Calculated properties

## F/Al3Ta(110) (adatom, Al-terminated surface, preadsorbed C at 8.6 nm⁻²), 1.4 nm² cell
RPBE//rev-vdW-DF2 results
remark: the same calculation in rev-vdW-DF2 missed its lab check on clean surfaces; the surface itself rearranges; the layer rearranges into a lower form than its reference; an adsorbed state may be short-lived; the layer has a lower arrangement that the search missed; may include a further rebuilding of the surface
adsorption energy E_ads (negative = bound): -6.12 eV

## surface dissociation step TiCl3* + * → TiCl2* + Cl* on Si/Ti-terminated Ti5Si3(0001)
rev-vdW-DF2 results
remark: this method puts whole depositions too far uphill; the program warned about an electronic state
energy of reaction with all species adsorbed separately: -0.57 eV

## an As vacancy with added 2 H near the interface of Al2O3 on As-terminated GaAs(001), 0.7 Å into the GaAs from interface 1, the upper As-terminated (001) face of GaAs against Al2O3
HISS results
remark: one site in one model; the same calculation in HSE06 missed its lab check
ε(+1/-1) − E_VBM, GaAs: 0.63 eV

## amorphous gallium zinc oxide with an atomic Ga:Zn ratio of 1:2, O atom (bonded to 1 Ga and 3 Zn; 3.20 Å from the defect) at an O vacancy (charge 0; the missing O was bonded to 1 Ga and 3 Zn; nearest metals Ga at 1.4 Å, Zn at 1.6 Å, Zn at 2.2 Å, Zn at 2.3 Å and Zn at 3.2 Å)
DFT (r2SCAN) results
remark: not checked against measurements; a learned potential made the glass; with the core hole its sign may differ
O 1s binding energy shift without final-state effects, relative to the O average in the defect-free film: 0.27 eV
O 1s binding energy shift in the initial-state approximation, relative to the same atom without the defect: 0.06 eV

## a-HfO2/a-InGa3Zn2O8 stack, O atom (bonded to 1 H at 1.00 Å, 1 Ga at 1.81 Å and 1 In at 2.16 Å; bonded to the added H; 3.6 Å into the amorphous InGa3Zn2O8 from the interface) at N on O's site with added H (charge 0; 4.9 Å into the amorphous InGa3Zn2O8 from the interface) in a stack
r2SCAN ΔSCF on HSE06 geometries results
remark: atoms' shifts narrowly missed their lab check; one small model of the interface; includes a wider rearrangement of the stack
O 1s core-electron binding energy shift (ΔCEBE), zeroed at the interior average of the amorphous InGa3Zn2O8 film without the defect: 0.59 eV

## reaction H2* → 2 H* on Si-terminated MnP-type RhSi(011) (axes b < a < c) precovered with 8.8 Cl per nm², 1.58 nm² cell
harmonic transition-state theory on rev-vdW-DF2 results
remark: this method missed its lab check on clean surfaces' barriers
log10 of the forward rate coefficient in s⁻¹ at 200 °C: 12.9
log10 of the forward rate coefficient in s⁻¹ at 300 °C: 12.9
log10 of the forward rate coefficient in s⁻¹ at 400 °C: 12.9
log10(k_rev/s⁻¹) at 300 °C, per site at unit coverages: 7.6
log10 γ (reaction probability per gas-phase collision with the surface, no blocking by the layer, 300 °C): -1.2

## amorphous indium gallium zinc oxide with an atomic ratio of In:Ga:Zn = 5:1:3, O atom (bonded to 1 Ga and 2 Zn; to 1 In, 1 Ga and 1 Zn without the defect; 2.76 Å from the defect) at interstitial H (charge -1; as H on metal; nearest metals Zn at 1.7 Å, In at 1.9 Å, Zn at 2.6 Å, In at 3.2 Å and In at 3.3 Å)
DFT (r2SCAN) results
remark: not checked against measurements; a learned potential made the glass; usually not the lowest form at this charge; includes a lasting rearrangement of the glass; without the cell's charged background, about 0.2 eV higher per unit of positive charge; with the core hole its sign may differ
O 1s binding energy shift without final-state effects, relative to the O average in the defect-free film: -0.63 eV
O 1s binding energy shift in the initial-state approximation, relative to the same atom without the defect: -0.26 eV

## the second transition state in the aqueous cleavage of the Ge-Ge bond of GeH2(GeH3)-GeH3 (a cluster model of germanium) by HF2⁻, 6 further explicit waters, etchant at 1 mol/L, direct path with no adduct; at this point: H transfer
ωB97M-V/SMD//B3LYP-D4 results
WBI of the Ge–Ge bond to the leaving group: 0.04
central Ge atomic charge (IAO): 0.69 e
leaving-germanium IAO charge: -0.11 e

## Ca single atom + 2 V_Se2 (adjacent columns) in free-standing 1H-WSe2 monolayer, where it lands, in a periodic sheet of 77 atoms
HSE06+rVV10 on r2SCAN+rVV10 geometries results
highest occupied level relative to vacuum on the atom side: -4.96 eV
absolute LUMO level on the vacuum scale, atom side: -3.75 eV

## aqueous-phase scission of the Si-C linkage by F⁻ in the Si(OH)3-CH3 cluster representing a low-κ organosilicate dielectric, no further explicit waters, etchant at 1 mol/L, associative path
r2SCAN-D4/SMD//B3LYP-D4 results
remark: this method missed its lab check; with so few waters the separated reactants lie too high, so the etchant seems too reactive
free energy of the pre-reaction complex with respect to the isolated reactants at 25 °C: -43.2 kJ/mol
ΔG‡(TS1) vs. separated reactants (Si–F formation, 25 °C): -11.9 kJ/mol
G_rel of the intermediate (adduct, 25 °C, separated reactants as reference): -30.5 kJ/mol
relative free energy of TS2 at 25 °C (Si-C cleavage and H transfer, separated reactants taken as zero): 65.8 kJ/mol
Gibbs energy ΔG of the post-reactive complex relative to the reactants at infinite separation (25 °C): -126.0 kJ/mol

## HCl-modified hydroxylated m-HfO2(-111) (2.3 terminal + 2.3 bridging OH/nm², plus 6.1 HCl/nm²), recoil ejection of HCl from the surface, kick along the outward normal to the group HCl as a whole, which has no covalent bonds to the surface and whose Cl is outermost, 1.31 nm² cell at 0 K, one trajectory after a recoil of 0.3374 eV
r2SCAN molecular dynamics results
outward normal displacement Δz of HCl at 40.3 fs: 0.52 Å
outward normal displacement Δz of HCl at 85.3 fs: 1 Å
outward normal displacement Δz of HCl at 142.3 fs: 1.51 Å

## a-InGaZnO4 model prepared by cooling at 3 K/ps, O atom (bonded to 2 In and 1 Ga; 2.90 Å from the defect) at an O vacancy holding two H (charge +2; as one H on metal and a hydroxyl; the missing O was bonded to 2 In and 2 Zn; nearest metals In at 2.1 Å, In at 2.1 Å, Zn at 2.2 Å, Zn at 2.5 Å and Ga at 3.4 Å)
LAK on r2SCAN geometries results
remark: such values missed their lab check; a learned potential made the glass
¹⁷O quadrupole coupling constant (C_Q): 4.68 MHz

## reaction MoO2(acac)2* → MoO2(acac)* + acac* on Mo(110) precovered with 1.7 acac per nm², 1.75 nm² cell, acac: acetylacetonate
optB88-vdW//rev-vdW-DF2 results
remark: the same calculation in rev-vdW-DF2 missed its lab check on clean surfaces' barriers; the layer rearranges into a higher form than its reference, and a lower one may exist; the search may have missed a lower arrangement of the layer
ETS − EIS, with the adsorbed reactant as initial state: 1.18 eV
transition-state energy referenced to the vapour-phase reactant: -4.38 eV
coverage-induced shift of the transition-state energy from its clean-surface value, both relative to the gas phase: 1.54 eV

## α-cristobalite SiO2(101) with 4.9 single silanols per nm², surface O atom (bonded to Si, and to Si of the adsorbate; 0.1 Å above the adsorbate-free surface's top heavy atom) beside the adsorbed product of the step O-SiH2(NHtBu)* + OH → O-SiH(NHtBu)(OH)* + H (earlier: SiH2(NHtBu)2 binds at O-H and loses NHtBu as tBuNH2), coverage 0.61 per nm²
r2SCAN ΔSCF on r2SCAN+rVV10 geometries results
remark: its lab check passed, but had no case like this; the product may have lower forms
O 1s binding energy (referenced to the vacuum level of the adsorbate-free surface, calibrated to one measured line): 537.86 eV
O 1s binding energy shift relative to the substrate peak: -0.12 eV
O 1s CLS in the initial-state approximation, relative to the substrate peak: -0.15 eV
final-state contribution to the O 1s core-level shift relative to the substrate peak: 0.03 eV

## interstitial C defect in the near-interface region of a SiO2/4H-SiC(11-20) stack, 4.6 Å into the amorphous SiO2 from interface 2, bonded to 1 O + 1 Si at charge +2, bonded to 1 O + 2 Si at charge -2
hybrid DFT (HSE06) results
remark: one site in one model; a metastable level; includes a wider rearrangement of the stack; this method missed its lab check
(+1/0) charge transition level above the VBM of 4H-SiC: 0.31 eV
+1/0 charge-transition level with respect to the 4H-SiC CBM, positive below it: 2.83 eV
Fermi level above the amorphous SiO2 VBM at which charge states +1 and 0 have equal formation energy: 2.51 eV
trap depth below the conduction band of amorphous SiO2, +1/0 transition: 4.96 eV

## gaseous IrO(Me-amd)(CO), Me-amd: N,N'-dimethylacetamidinate
r2SCAN-D4//ωB97X-D3(BJ) results
remark: the singlet is spin-contaminated, so the true gap may be twice this; strong spin-orbit coupling is left out
E(singlet) − E(triplet): 24.4 kJ/mol

## SiO2 on strained Si0.5Ge0.5(001), lattice-matched in-plane to Si, Si dangling bond (backed by two Si and one Ge, a centre of the Pb family) near the interface, 0.9 Å into the Si0.5Ge0.5 from interface 1, total charge 0, reaction: Si-F + H2O → Si-OH + HF
r2SCAN+rVV10 results
remark: one path at one site in one model; not checked against measurements
energy at the top of the reaction barrier, taking the isolated uncharged passivated site plus H2O in vacuum as zero: 0.63 eV
final-state energy relative to the isolated neutral passivated site and gas-phase H2O: -0.29 eV

## amorphous indium zinc oxide with an atomic In:Zn ratio of 1:3, Zn atom (bonded to 4 O; 2.99 Å from the defect) at interstitial H (charge -1; as H on metal; nearest metals Zn at 1.7 Å, Zn at 1.8 Å, Zn at 2.4 Å, Zn at 3.0 Å and Zn at 3.3 Å)
HSE06 on r2SCAN geometries results
remark: such values missed their lab check; a learned potential made the glass; it may ionize in a larger cell; usually not the lowest form at this charge
⁶⁷Zn quadrupole coupling constant (C_Q): -23.5 MHz

## oxygen interstitial near the heterointerface of an amorphous Al2O3 film on amorphous In3GaZn2O8, 2.2 Å into the amorphous Al2O3 from interface 1, bonded to 1 Al + 1 In + 1 O at charge +2, bonded to 2 Al + 1 In at charge -2
TASK results
remark: one site in one model; the glass itself may hold the carrier; the same calculation in HSE06 missed its lab check
Fermi level above the amorphous In3GaZn2O8 VBM at which charge states +1 and 0 have equal formation energy: 0.16 eV

## amorphous indium zinc oxide with an atomic In:Zn ratio of 5:1, O atom (bonded to 3 In; 2.59 Å from the defect) at an O vacancy (charge +2; the missing O was bonded to 4 In; nearest metals In at 2.2 Å, In at 2.2 Å, In at 2.4 Å, In at 2.4 Å and In at 3.0 Å)
LAK on r2SCAN geometries results
remark: such values missed their lab check; a learned potential made the glass
¹⁷O quadrupole coupling constant (C_Q): 4.43 MHz

## wurtzite ZnO, Tc on Zn's site, charge +3, spin 1, about C3v symmetry, nucleus: O with 4 Zn at 1.93 to 1.99 Å, 3.98 Å from the atom with the most spin, mean of 6 alike
DD-PBE0 on HSE06 geometries results
a_iso(¹⁷O): -1.28 MHz
A_dip(¹⁷O) (A∥ = A_iso + 2A_dip): -0.39 MHz
CQ(¹⁷O): -0.34 MHz
N↑ − N↓ in the atom's Voronoi cell: 0.003 electrons

## Ru (elemental ruthenium) [P63/mmc, hexagonal], freestanding 0.68 nm thick membrane with (11-20) surface orientation, made, 5 atomic layers, with 5 H atoms/nm² adsorbed in an ordered layer on the top face, 300 K, current along [0001]
DFT (r2SCAN) results
remark: not checked against measurements; magnetic here, unlike the bulk, perhaps spuriously; functionals differ widely on its moments
ballistic Landauer conductance per width: 8.12 G₀/nm
G_ballistic/A: 0.929 ×10¹⁵ S/m²
ballistic conductance per area normalized to the bulk value: 0.553
bulk-normalized conductivity (CRTA, same τ as bulk): 0.236
majority-spin ballistic conductance fraction G_maj/(G_maj + G_min): 48 %
ballistic conductance relative to the clean film along the same crystal direction: 0.837

## reactant complex of the gas-phase insertion Ru(CH3)Cp(CO)2 + SiCl2 → Ru(SiCl2CH3)Cp(CO)2, singlet
ωB97X-D3(BJ) results
entropy minus the summed entropies of the isolated reactants, all at 1 bar and 298 K: -173.8 J/(mol K)
net Hirshfeld charge on the first reactant moiety: 0.26 e

## fluorinated alpha-Al2O3(0001), 10.2 F/nm², ligand transfer F* + Al(CH3)3 → CH3* + AlF(CH3)2, which hands CH3 to a top Al atom (originally bonded to 2 O and 2 F; already with 2 CH3 in place of as many F), 1.37 nm² cell
RPBE//r2SCAN+rVV10 results
remark: r2SCAN+rVV10 missed its lab check on barriers; a lower path may exist; other bonds change too; the barrier may be largely the molecule's release from another site; the product has a lower form; the starting surface has a lower form
maximum energy climb along the path through desorption, from any state to a later one: 3.40 eV

## freestanding HfO2 membrane with (-111) faces and 6 cation layers, derived from the monoclinic P21/c polymorph, bare, doped with 2 Sm for Hf and 1 O vacancy per 44 Å² cell, dopants in the second cation layer
r2SCAN on r2SCAN+rVV10 geometries results
remark: the same calculation in r2SCAN+rVV10 missed its lab check; includes a move of the O vacancy to the surface
segregation energy from the film center, negative if favorable: -0.473 eV per Sm

## 2H-molybdenum(IV) selenide, Sr_Mo
hybrid DFT (HSE06) results
remark: this charge state isn't settled
minimum Sr–Se interatomic distance in charge state -3: 2.78 Å
strontium displacement from the lattice site in the -3 charge state: 0.01 Å

## ordered In0.25Al0.75As [P-43m, cubic], Ru_Al, an ordered alloy
DD-RSH-CAM results
zero-phonon line energy E_ZPL for capture of a hole by the defect with charge -1: 1.35 eV
dFC (hole capture, initial charge state -1): 0.22 eV
avg. phonon energy (h⁺ capture at q = -1): 26 meV
lower bound on the HR factor for hole capture at charge -1: 8.6
classical activation energy for non-radiative capture of a hole by the defect with charge -1: 1.44 eV
emission peak energy for radiative hole capture in charge state -1: 1.13 eV

## GaSb (gallium(III) antimonide) [F-43m, cubic], in shear on (111) along [-1-12], other stresses relaxed
DFT (r2SCAN) results
volume strain εV under 1.4% applied shear strain: 0.0 %
volume strain εV under 3.5% applied shear strain: 0.0 %
volume strain εV under 7% applied shear strain: 0.0 %
volume strain εV under 10.5% applied shear strain: 0.0 %
volume strain εV under 14% applied shear strain: 0.0 %
volume strain εV under 17.5% applied shear strain: 0.1 %

## ordered AlSb0.125As0.875 [F-43m, cubic], W_Al, an ordered alloy, on the 16e site with 3 As + 1 Sb neighbours at a mean 2.49 Å
r2SCAN with HSE06 band edges results
zero-phonon line energy E_ZPL for capture of a hole by the defect with charge 0: 1.30 eV
dFC (hole capture, initial charge state 0): 0.19 eV
avg. phonon energy (h⁺ capture at q = 0): 28 meV
lower bound on the HR factor for hole capture at charge 0: 6.7
classical activation energy for non-radiative capture of a hole by the defect with charge 0: 1.65 eV
free-to-bound emission linewidth at room temperature (hole capture in charge state 0): 0.24 eV

## reactant complex of the gas-phase ligand exchange Ru(dmpd)2 + AlCl3 → Ru(dmpd)Cl + Al(dmpd)Cl2, singlet; dmpd: 2,4-dimethylpentadienyl
ωB97M-V//ωB97X-D3(BJ) results
remark: not checked against measurements
H(298 K) − ΣH(free reactants, 298 K): -95.2 kJ/mol

## calcium and tungsten co-doped HfO2, antipolar orthorhombic phase (Pbca), at 6.25% and 6.25% of cation sites, respectively, stress-free, one quasi-random Hf28Ca2W2O64 cell
r2SCAN+rVV10 results
effective coordination number of O: 3.3
mean bond length of oxygen atoms: 2.118 Å

## single Co atom adsorbed at an A-type, square-microfaceted step of Mg(0001)
r2SCAN+rVV10 results
remark: the adatom is metastable, as it's lower once it enters or rearranges the surface
dNN(Mg) at the step foot: 2.60 Å
size of the Hirshfeld local spin moment at the step foot: 2.01 μB